Simulation summary

## CrBiS$_{3}$ (#2), Pb$_{Bi}$, 1 in 6
rVV10 results
M$_{tot}$ per cell: 17.04 μ_B
largest local magnetic moment (spin contribution): 2.822 μ_B

## AlZr$_{3}$C$_{2}$ MAX phase, Ge$_{C}$, 1 in 12
r2SCAN results
a-axis length: 3.374 Å
lattice constant c: 20.00 Å
average distance from the dopant site to its 6 nearest neighbors: 2.541 Å
atomic volume change ΔΩ/Ω$_{0}$: 2.675 %

## CuAuAgZn4 (P2/m)
PBEsol results
remark: doubtful: the cells may differ in a second way, such as a distortion that only some of them made, so their differences needn't come from the stated change
mixing energy relative to Au$_{2}$AgZn$_{4}$ and Cu$_{2}$AgZn$_{4}$ in the R-3m structure: 14.36 meV per atom

## Ti2PdN (R-3m), (11-20) surface, 4.4 Å film
r²SCAN+D3(BJ) results
E$_{vac}$ − E$_{F}$: 3.63 eV

## InSe (P-1)
SevenNet-0+D3(BJ) (machine-learned potential) results
remark: doubtful: it relaxed to a cell whose proportions differ from the given one's by over 8%
cell volume per atom: 25.5 Å^3/atom

## Sn$_{3}$PdPt$_{2}$La$_{2}$Ca(110) (#38), 7.9 Å film
HISS results
E$_{vac}$ − E$_{F}$: 2.95 eV

## Zn$_{3}$Mg$_{2}$S$_{4}$Se(010) (#8), 3.9 Å film
r²SCAN+D3(BJ)-ATM+SOC results
remark: doubtful: it includes the strain energy of another functional's geometry
surface energy σ: 0.56 J/m2

## δ-Al$_{3}$Pd$_{2}$ (#164), Cd$_{Pd}$, 1 in 18
r2SCAN results
DOS near E$_{F}$ (about ±0.4 eV): 0.215 states/eV per atom

## Ni$_{6}$Pt$_{2}$CoFe$_{3}$V$_{4}$ (#5)
MACE-MPA-0 (machine-learned potential) results
cell volume per atom: 12.2 Å^3/atom

## Ba3Mn3Zn3Se8S (C2/m), close pair
HSE06 results
remark: not the ground state
calculated maximum bandgap in the neighbourhood of the Fermi energy: 2.120 eV
calculated E$_{LUMO}$ − E$_{HOMO}$: 2.120 eV
M$_{tot}$ per cell: 30 μ_B
largest local magnetic moment (spin contribution): 4.673 μ_B
pair binding energy (negative = bound): -0.016 eV

## Cr2SbTe6 (P-31m)
PBEsol results
remark: not the ground state
second-order elastic constant C$_{13}$: 33.23 GPa
second-order elastic constant C$_{33}$: 57.43 GPa
second-order elastic constant C$_{44}$: 13.43 GPa
largest local magnetic moment (spin contribution): 2.669 μ_B
Voigt-Reuss-Hill Poisson ratio ν$_{VRH}$: 0.342
v$_{L}$ (polycrystal): 3.133 km/s

## AgV$_{4}$S$_{8}$ (#119)
r2SCAN results
cell volume per atom: 17.7 Å^3/atom

## Cu$_{2}$Ba$_{2}$O$_{3}$, (100)-oriented film, about 13 Å thick (on the ordered crystal's own axes), with Pb for the outermost Ba
PBEsol results
calculated minimum direct band gap: 0.950 eV

## InAg$_{2}$Zr(110) (#225), 9.5 Å film
rev-vdW-DF2 results
DOS near E$_{F}$ (about ±0.2 eV): 0.672 states/eV per atom

## InAu$_{6}$Sb (#187)
PBEsol results
enthalpy of formation: -0.03 eV atom⁻¹

## L10 PtNi, Ag$_{Ni}$, 12.5% Ag
PBEsol+DMFT results
largest long-lived d-shell local moment in the paramagnetic state: 0.393 μ_B
instantaneous d-shell moment (maximum over sites): 1.072 μ_B